DFT results

| formula | symmetry | system | functional | remark | result | experiment |
|---|---|---|---|---|---|---|
| hexagonal BiTeBr | P6₃mc | - | rVV10 | - | mean atomic volume 35.8 Å³ per atom | - |
| hexagonal ordered Ta₀.₂₅Nb₀.₇₅C | P6̄m2 | +1.6% equibiaxial strain in (0001) | DFT-PBE | - | mean atomic volume 13.6 Å³ per atom | - |
| tetragonal YAlN₂ | P4̄m2 | ordered Pm structure with 67% unlike-atom pairs | DFT-PBE | - | mean atomic volume 14.2 Å³ per atom | - |
| cubic PtGa | P2₁3 | - | LAK | - | theoretical electronic band gap 0.00 eV | band gap 0 eV (B20, a metal, no gap) |
| trigonal ordered YIn₀.₅Ga₁.₅N₃ | P31m | - | PET-OMat-S (machine-learned potential) | - | heat of formation -0.64 eV per atom | - |
| SrPbTiSnO6 | R3m | -0.75% uniaxial strain along [0001] | DFT-PBE | - | strain energy per atom 0.495 meV/atom; σ_uniaxial (tensile > 0) -1.403 GPa | - |
| hexagonal ScTlS₂ | P6₃/mmc | sheared by +3.6% between the [0001] and [11̄00] axes | DFT-PBEsol | doubtful | electron effective mass m* 0.89 m_e | - |
| tetragonal YOs₂Si₂ | I4/mmm | - | revTPSS | - | theoretical electronic band gap 0.00 eV | - |